First-principles data

r2SCAN+rVV10//rev-vdW-DF2 gives the splitting of CH2CNCH2* into CH2NC* and CH2* on the CoSi2(111) surface with silicon as the outermost layer (remark: not checked against measurements) a reaction energy (each species adsorbed separately) of 0.06 eV.
r2SCAN+rVV10//rev-vdW-DF2 gives the reaction (Cp)* → cyclo[CCHCHCHCH]* + H* on Rh(111) precovered with 4.0 CO per nm² (surface cell area 1.01 nm²) (remark: not checked against measurements; the slab's lower magnetic state isn't used) a reaction energy (each species adsorbed separately) of 0.80 eV.
optB88-vdW//rev-vdW-DF2 predicts that *CH2N → *HCN + *H over Ru(0001) (remark: not checked against measurements) has a reaction energy (each species adsorbed separately) of 0.24 eV.
r2SCAN+rVV10//rev-vdW-DF2 predicts that CHNH(ads) → CH(ads) + NH(ads) on mixed-terminated (Al/Rh) RhAl(110) (remark: not checked against measurements) has a reaction energy (each species adsorbed separately) of 0.16 eV.
r2SCAN+rVV10//rev-vdW-DF2 predicts that loss of iodine to the surface, cyclo[C(CH2CH3)(SiI2)CHCHCHCH]* → cyclo[C(CH2CH3)(SiI)CHCHCHCH]* + I*, on Ru/Si-terminated CsCl-type RuSi(110) (remark: not checked against measurements) has a reaction energy (each species adsorbed separately) of -0.35 eV.
RPBE//r2SCAN+rVV10 gives the reaction MoOF4 → MoOF3* + F* on OH-terminated disordered RuO2 layer on Ru(0001) at 3.8 OH/nm², modelling native ruthenium oxide (1.57 nm² supercell) (remark: not checked against measurements; its electronic state is in doubt; one patch of a glass that a learned potential made) a reaction energy (from the separated reactants to the adsorbed products) of 0.52 eV.
RPBE//rev-vdW-DF2 gives *Mo(NH3)F6 → *Mo(NH2)(HF)F5 on β-Mo2N(001) (Mo/N termination) (remark: this method puts whole depositions too far uphill) a reaction energy (each species adsorbed separately) of 0.88 eV.
r2SCAN+rVV10 gives the reaction Si-C + NH3 → Si-NH2 + H-C of one molecule with one Si-C bond in H-free amorphous silicon oxycarbide with 9 at.% C (Si42C10O64 model) (at one bond of length 1.94 Å chosen for a low saddle-point energy, nearest neighbours 3 O and 1 C for the attacked Si and 4 Si for the leaving C (at 106°, 110° and 114° relative to the bond)) (remark: this method missed its lab check on reaction energies; the glass is a bond-switching model) a reaction energy (from the free gas and the empty glass, negative if favourable) of -0.75 eV.
ωB97M-V//r2SCAN+rVV10 predicts that the reaction In(CH3)3(g) → In(CH3)2* + CH3* (dissociative adsorption; In(CH3)2 goes to the N atom and CH3 to the Al atom) at two bonded surface atoms (bare Al and bare N) on adsorbate-free AlN(10-10) (1.23 nm² surface cell) (remark: not checked against measurements) has a reaction energy (from the separated reactants to the product) of -2.67 eV.
rev-vdW-DF2//r2SCAN+rVV10 gives the reaction InMe3 → InMe2* + Me* (InMe3 = trimethylindium) at a full inhibitor layer of (dimethylamino)trimethylsilane (bound by SiMe3(NMe2) → SiC5H14N* + ½ H2; 2.0 per nm²), less one molecule per cell, on Mo (110), bare (1.54 nm² supercell) (remark: not checked against measurements; other bonds change too) a reaction energy (from the separated reactants to the adsorbed products) of -3.73 eV.
r2SCAN+rVV10//rev-vdW-DF2 gives *CH2C(CH2)NH → *CH2C(CH2)N + *H over Cu(111) (remark: not checked against measurements) a reaction energy (each species adsorbed separately) of 0.55 eV.
optB88-vdW//rev-vdW-DF2 gives the reaction SiHCH3* → CH3* + SiH* on Si-terminated PtSi(011) (axes b < a < c) (remark: not checked against measurements) a reaction energy (each species adsorbed separately) of -0.45 eV.